We ran PBEsol+D3(BJ) on a neutral vacancy on the I sublattice (site 2 of 3) in monoclinic N$_2$H$_3$I$_3$ (P2$_1$/m) (32-atom cell) and found that its calculated E$_{gap}$ (HOMO-LUMO) is 0.356 eV.
We ran r2SCANh on a neutral vacancy on the O sublattice (next to 1 Bi, 1 Ir and 1 Sc) in orthorhombic BiIrSc$_2$O$_8$ (Cmmm) (24-atom cell) (remark: not the ground state) and found that its calculated E$_{gap}$ (HOMO-LUMO) is 1.318 eV, its total spin moment per cell is 3.998 μB and its highest spin moment of any atom is 1.193 μB.
When trigonal Al$_3$Ga$_3$As$_2$Sb$_4$ (P3m1) is calculated with r²SCAN, the calculated E$_{gap}$ (HOMO-LUMO) is 0.000 eV.
When monoclinic Al$_2$TiCl$_8$ (C2/c) is calculated with HSE06+D3(BJ), the calculated E$_{gap}$ (HOMO-LUMO) is 2.931 eV and the highest spin moment of any atom is 1.659 μB.
When Re on the Hf site in tetragonal HfO$_2$ (1 in 16) is calculated with DFT-LDA, the calculated E$_{gap}$ (HOMO-LUMO) is 0.000 eV.
We ran PBEsol0 on Au on the Pb site in hexagonal PbRbAs (P6$_3$mc) (1 in 8) and found that its calculated E$_{gap}$ (HOMO-LUMO) is 0.000 eV.
When N substituting for S (site 2 of 3) in Pt4S3Se4Te (P1) (1 in 6) is calculated with HSE06+D3(BJ), the calculated E$_{gap}$ (HOMO-LUMO) is 0.000 eV.
When a neutral Te antisite on the Ge site (site 5 of 6) in triclinic Ge$_6$STe$_5$ (P1) (24-atom cell) is calculated with HSE, the calculated E$_{gap}$ (HOMO-LUMO) is 0.000 eV.